First-principles data

DFT (PBE) gives C2Cs2Pt (P-3m1, #164) (uniaxial [0001] strain of +4.5%, laterally clamped) (remark: doubtful) a hole conductivity effective mass (directional harmonic mean) of 0.563 m0.
DFT (r2SCAN) predicts that antifluorite K2Se (remark: doubtful) has a hole conductivity effective mass (directional harmonic mean) of 8.336 m0.
mBJ predicts that ordered ZnS0.5Se0.5 (P3m1, #156) ((0001)-plane biaxial strain: +2%, cell clamped out of plane) has a hole conductivity effective mass (directional harmonic mean) of 0.645 m0.
TPSS gives MgCdZn2O4 (P3m1) (+2.25% uniaxial strain along [11-20]) a hole conductivity effective mass (directional harmonic mean) of 0.529 m0.
mBJ predicts that GaN3ScY (Imm2, #44) has a hole conductivity effective mass (directional harmonic mean) of 0.591 m0.
DFT (PBE) gives C2SiTi (P3m1, #156) a hole conductivity effective mass (directional harmonic mean) of 0.397 m0, a Hill shear modulus of 80.49 GPa, a modulus of elasticity (Hill average) of 209.4 GPa, an elastic tensor component C11 of 332.5 GPa and an elastic tensor component C12 of 114.2 GPa.
DFT (LDA) gives GaIn3S2Se2 (P3m1, #156) (-1.2% (0001) biaxial strain) a hole conductivity effective mass (directional harmonic mean) of 0.221 m0.
PBE+D4 predicts that MgZn3O4 (P3m1) (+1.5% biaxial strain in the (0001) plane) has a hole conductivity effective mass (directional harmonic mean) of 0.803 m0.
revPBE gives AuCsF2 (R-3m, #166) (remark: doubtful) a hole conductivity effective mass (directional harmonic mean) of 2.375 m0.
DFT (r2SCAN) predicts that 1T-HfSe2 (P-3m1, #164) has a hole conductivity effective mass (directional harmonic mean) of 0.325 m0.
GLLB-SC predicts that GeSSe3Sn (P3m1, #156) has a hole conductivity effective mass (directional harmonic mean) of 0.475 m0.
DFT (PBEsol) predicts that HfZr2SnO8 (P-4m2) (remark: doubtful) has a hole conductivity effective mass (directional harmonic mean) of 1.410 m0.
vdW-DF-C09 gives C2InNb (P63mc, #186) (+1.2% (11-20) biaxial strain) (remark: doubtful) a hole conductivity effective mass (directional harmonic mean) of 0.835 m0.
mBJ predicts that AsGa (same cell size and shape as GaP) has a hole conductivity effective mass (directional harmonic mean) of 0.208 m0. Experimentally, unstrained AsGa (zincblende, F-43m) has a hole mass of 0.45 m_e.
DFT (PBEsol) gives AlGa2Sb3 (I-4m2, #119) a hole conductivity effective mass (directional harmonic mean) of 0.066 m0.
DFT (PBEsol) predicts that CaO6SrTi2 (I-42m, #121) (-1.2% (001) biaxial strain) (remark: doubtful) has a hole conductivity effective mass (directional harmonic mean) of 1.104 m0.
vdW-DF2 gives antifluorite K2O (remark: doubtful) a hole conductivity effective mass (directional harmonic mean) of 4.118 m0.
DFT (r2SCAN) gives Ge2HfO8Zr (Amm2, #38) (remark: doubtful) a hole conductivity effective mass (directional harmonic mean) of 1.551 m0.
DFT (LDA) predicts that ordered AlSe0.75S0.25 (P3m1, #156) has a hole conductivity effective mass (directional harmonic mean) of 0.423 m0.
DFT (LDA) gives a two-dimensional structure of ordered ZrSe1.5S0.5 (isotropic in-plane strain of +3%) a hole conductivity effective mass (directional harmonic mean) of 0.179 m0, a strain energy of 18.83 meV/atom and a mean in-plane 2D stress (positive = tensile) of 2.410 N/m.
DFT (PBEsol) predicts that Mg4Zn3O7 (R-3m) (+0.75% uniaxial strain along [0001]) has a hole conductivity effective mass (directional harmonic mean) of 1.105 m0, a strain energy of 0.416 meV/atom and a σ (uniaxial, tension positive) of 2.106 GPa.
DFT (PBE) predicts that Li16N8Nb2O (R-3, #148) (-1.6% (0001) biaxial strain) (remark: doubtful) has a hole conductivity effective mass (directional harmonic mean) of 2.886 m0.
rev-vdW-DF2 gives I4Zr (P-43m, #215) (+2% (001) biaxial strain) (remark: doubtful) a hole conductivity effective mass (directional harmonic mean) of 1.267 m0.
PBE+D3(BJ) gives Mo2S3Te (Imm2) (at 4 GPa) a hole conductivity effective mass (directional harmonic mean) of 2.581 m0.